First-principles data

| formula | space group | system | theory | remark | result |
|---|---|---|---|---|---|
| wurtzite-type AlN(0001) layer contacted on both sides by grounded NiAl(110) electrodes | - | 8 cation planes thick, CsCl-type NiAl strained to fit the film, abrupt single-domain model, polarized from bottom to top, with one N moved from the film's outermost layer into the electrode at the top interface, one per 42 Å², neutral cell | RPBE on r2SCAN+rVV10 geometries | not checked against measurements; the electrode is strained by up to 6.0%; includes a slide or shear of the stack; includes the electrode's rearranging | E(N moved into electrode) − E(N on its original site) 4.06 eV |
| hydrogenated amorphous carbon with 36 atomic percent hydrogen (simulated as C96H54) | - | reaction C=C + HCl → C(Cl)-CH of one molecule with one C=C bond, at one 1.37 Å bond picked for a low product, with the attacked C bonded to 1 H and 2 C, and the double bond's other C to 3 C at angles of 108° and 127° to the bond, at the transition state | r2SCAN+rVV10 | the glass is a bond-switching model; the highest of 2 saddles | attacked-C Bader charge 0.05 e; Bader atomic charge of the other C in the double bond -0.16 e; net Bader charge on the reacting molecule's Cl -0.58 e; q_Bader(transferred H) 0.20 e |
| IrO on Ir(100) | - | - | rev-vdW-DF2 | - | shortest adsorbate-surface Ir-Ir bond length 2.56 Å; Ir–O bond length in the adsorbate 1.70 Å |
| dissociation of adsorbed CH3NH into adsorbed CH3 and NH on Al/Cu-terminated η2-CuAl(001) (axis setting b < c < a) | - | - | optB88-vdW//rev-vdW-DF2 | not checked against measurements | ΔE_rxn (species adsorbed separately) -0.16 eV |
| IrSi | Pnma | vacancy-mediated migration of Ge, on Si's site, paired with a vacancy of Si, axes b < a < c | PBEsol on r2SCAN geometries | not checked against measurements | Eb(solute–vacancy), with Eb > 0 for attraction 0.09 eV |
| H2O adsorbed on the Ru(0001) surface precovered with 2.9 × 10^14 CH2CHCH2/cm² | - | 1.02 nm² cell | optB88-vdW//rev-vdW-DF2 | the same calculation in rev-vdW-DF2 missed its lab check on clean surfaces; it binds differently on the clean surface | change in adsorption energy relative to the clean surface (positive = weaker binding) 0.17 eV |
| the product complex of the gas-phase protolysis Rh(EtCp)(chd) + HI → Rh(chd)I + EtCpH | - | singlet; EtCpH: 1-ethylcyclopentadiene, chd: 1,3-cyclohexadiene | PBE0-D3(BJ)//ωB97X-D3(BJ) | not checked against measurements | ΔH(298 K) relative to separated reactants -57.0 kJ/mol |
| HCOOH* → CHOH* + O* on Mo(110) already carrying 2.9 × 10¹⁴ (CH3)3CN/cm² | - | 1.75 nm² cell | harmonic transition-state theory on RPBE//rev-vdW-DF2 | any barrier to entering the layer is left out | log10(sr) at 300 °C, with sr the reactive sticking coefficient without blocking by the layer -8.8 |
| Cr segregated at the Σ5 (310)[001] symmetric tilt grain boundary in fcc Cu | - | substituting on the most compressed Cu site, one solute atom per 0.81 nm² | r²SCAN | this method missed its lab check | segregation energy relative to a substitutional site in bulk Cu (negative = favorable segregation) 0.28 eV |
| amorphous In-Ga-Zn oxide (In:Ga:Zn = 1:2:1) | - | O atom (neighbours Ga at 1.75 Å (which has 3 O), Zn at 1.98 Å (4 O), In at 2.25 Å (6 O); 3.41 Å from the defect) at an O vacancy (charge +2; the missing O was bonded to 2 In and 1 Ga; nearest metals Ga at 2.4 Å, In at 2.4 Å, In at 2.4 Å, Zn at 3.0 Å and In at 3.6 Å) | r²SCAN | not checked against measurements; a learned potential made the glass; without the cell's charged background, about 0.2 eV higher per unit of positive charge; with the core hole its sign may differ | initial-state contribution to the O 1s binding energy shift from the average over O atoms in the defect-free film 0.60 eV; change in the atom's initial-state O 1s binding energy on introducing the defect 0.75 eV |
| RuAl | Pm-3m | Sb dissolved, rich limits set by the pure elements or spontaneous vacancies, ignoring other compounds | PBEsol on r2SCAN geometries | the same calculation in r2SCAN missed its lab check; may not be converged with the cell's size; this route is in doubt | activation energy for Ru-vacancy-mediated diffusion at equilibrium under Ru-rich conditions, referenced to the most stable site 5.95 eV; Q (V_Ru mechanism, equilibrium, Al-rich, from the most stable site) 2.79 eV |
| cubic GaAs | - | Ga antisite on the As site adjacent to a Li interstitial, in its lowest form at each charge | HSE06 | - | lowest eigenvalue of the elastic dipole tensor in charge state -1, with the Fermi level at the VBM (positive for lattice expansion) 4.6 eV; intermediate principal value of the elastic dipole tensor (positive = expansive) for charge state -1, Fermi level at the VBM 4.6 eV; largest elastic dipole eigenvalue at charge -1, Fermi energy at the valence-band maximum (positive if the lattice expands) 6.4 eV |